First-principles data

bare, unpassivated (001) surface of the C54 polymorph of TiSi2, surface Ti atom (bonded to 7 Si, and to O of the adsorbate; level with the adsorbate-free surface's top heavy atom) beside intact adsorbed HCHO, adsorbed at an areal density of 0.64/nm² by RPBE ΔSCF on r2SCAN+rVV10 geometries (remark: its lab check passed, but had no case like this; the thin slab distorts; the surface is metastable, as it has a lower form) → core-level Ti 2p3/2 binding-energy shift (relative to the substrate's own line) 0.54 eV
Si0.5Ge0.5(100) passivated with OH on the Si end and H on the Ge end of every dimer, switching sides from one dimer to the next in the row, Ti atom (in Cl3Ti; bonded to 3 Cl, and to O of the surface) of the adsorbed product of the step O-H* + TiCl4 → O-TiCl3* + HCl, adsorbed at an areal density of 0.82/nm² by r2SCAN ΔSCF on r2SCAN+rVV10 geometries (remark: not checked against measurements; one random arrangement of the alloy; the product may have lower forms; less sure, as electrons probably drifted into a level that the hole pulls down; less sure for a transition metal in a compound) → core-level Ti 2p3/2 binding-energy shift (relative to Ti bonded to 4 Cl in gaseous TiCl4) -3.69 eV, final-state (screening) part of the Ti 2p3/2 shift (relative to Ti bonded to 4 Cl in gaseous TiCl4) -2.89 eV
bare (0001)-oriented ruthenium surface, Ti atom (bonded to 4 F, and to Ru of the surface) of intact adsorbed TiF4, adsorbed at an areal density of 0.99/nm² by RPBE ΔSCF on r2SCAN+rVV10 geometries (remark: not checked against measurements; less sure for a transition metal in a compound) → core-level Ti 2p3/2 binding-energy shift (relative to Ti bonded to 4 F in gaseous TiF4, after adding the adsorbate-free surface's work function) -6.34 eV
bare rutile TiO2(110), surface Ti atom (bonded to 5 O, and to O of the adsorbate; 1.3 Å below the adsorbate-free surface's top heavy atom; one of 2 alike) beside reacted HCOOH (split into CHO2 (on Ti) and H (on O)), coverage 0.87 per nm² by PBEsol ΔSCF on r2SCAN+rVV10 geometries (remark: other products may be lower; less sure, as electrons probably drifted into a level that the hole pulls down; less sure for a transition metal in a compound) → core-level Ti 2p3/2 binding-energy shift (relative to the substrate's own line) 0.19 eV
bare TiN(100) surface, surface Ti atom (bonded to H and 5 N; 0.1 Å below the adsorbate-free surface's top heavy atom; one of 3 alike) beside the adsorbed product of the step SiH3* → SiH2* + H* (earlier: SiH3(NiPr2) dissociates at its bond to NiPr2), adsorbed at an areal density of 0.86/nm² by PBEsol ΔSCF on r2SCAN+rVV10 geometries (remark: its lab check passed, but had no case like this; the product may have lower forms) → core-level Ti 2p3/2 binding-energy shift (relative to the substrate's own line) 0.03 eV
adsorbate-free CoSi2(111) cut to expose an intact Si-Co-Si sandwich layer, Ti atom (bonded to 4 Br, and to Co and 3 Si of the surface) of intact adsorbed TiBr4, adsorbed at an areal density of 0.91/nm² by RPBE ΔSCF on r2SCAN+rVV10 geometries (remark: not checked against measurements; partly dissociated, with a bond stretched by over 18%; at best metastable, as a reacted form is lower; less sure for a transition metal in a compound) → core-level Ti 2p3/2 binding-energy shift (relative to Ti bonded to 4 Br in gaseous TiBr4, after adding the adsorbate-free surface's work function) -3.69 eV
pristine wurtzite ZnO(10-10), Ti atom (in Cl2Ti; bonded to 2 Cl, and to 4 O of the surface) of the adsorbed product of the step TiCl3* → TiCl2* + Cl* (earlier: TiCl4 dissociates at its bond to Cl), adsorbed at an areal density of 0.75/nm² by r2SCAN ΔSCF on r2SCAN+rVV10 geometries (remark: not checked against measurements; the product may have lower forms; less sure, as electrons probably drifted into a level that the hole pulls down; less sure for a transition metal in a compound) → core-level Ti 2p3/2 binding-energy shift (relative to Ti bonded to 4 Cl in gaseous TiCl4) -2.36 eV, final-state (screening) part of the Ti 2p3/2 shift (relative to Ti bonded to 4 Cl in gaseous TiCl4) -1.77 eV
O-covered Ir(111) (0.25 ML, fcc sites, 2×2), Ti atom (bonded to 4 Br, and to O and Ir of the surface) of intact adsorbed TiBr4, adsorbed at an areal density of 0.98/nm² by r2SCAN ΔSCF on r2SCAN+rVV10 geometries (remark: not checked against measurements; at best metastable, as a reacted form is lower; a bond of the surface opens; less sure for a transition metal in a compound) → core-level Ti 2p3/2 binding-energy shift (relative to Ti bonded to 4 Br in gaseous TiBr4, after adding the adsorbate-free surface's work function) -3.01 eV, initial-state part of the Ti 2p3/2 shift (relative to Ti bonded to 4 Br in gaseous TiBr4, after adding the adsorbate-free surface's work function) -0.33 eV, final-state (screening) part of the Ti 2p3/2 shift (relative to Ti bonded to 4 Br in gaseous TiBr4, after adding the adsorbate-free surface's work function) -2.68 eV